{"formula": "reaction Rh(acac)3* → Rh(CH3C(O)CHC(CH2)O)(acac)2* + H* on Rh(111) precovered with 10.2 Si per nm²", "case": "1.57 nm² cell, acac: acetylacetonate", "xc": "harmonic transition-state theory on r2SCAN+rVV10//rev-vdW-DF2", "remark": "the same calculation in rev-vdW-DF2 missed its lab check on clean surfaces' barriers; the barrier may be too high, as the path starts above the reactants' lowest state; the surface itself rearranges; the slab's lower magnetic state isn't used; may be too fast, as any rise to the separated fragments isn't counted", "log10(k_1/s⁻¹), forward step, T = 200 °C": 4.7, "log10(k_1/s⁻¹), forward step, T = 300 °C": 5.9, "log10(k_1/s⁻¹), forward step, T = 400 °C": 6.8, "log10 of the reactive sticking probability at 300 °C": 0.0}
{"formula": "the reaction NH3* + Cl* → NH2* + HCl* on Si-terminated TaSi2(10-12)", "xc": "harmonic transition-state theory on RPBE//rev-vdW-DF2", "log10 of the forward rate constant in s⁻¹ at 200 °C, per site at unit coverages": 2.5, "log10 of the forward rate constant in s⁻¹ at 300 °C, per site at unit coverages": 4.4, "log10 of the forward rate constant in s⁻¹ at 400 °C, per site at unit coverages": 5.8, "log10 of the backward rate constant in site⁻¹ s⁻¹ at 300 °C and unit coverages": 7.7}